Calculated properties

[DFT-r2SCAN] Al2Sc3B2 in Cmmm, orthorhombic: energy of formation = -0.64 eV per atom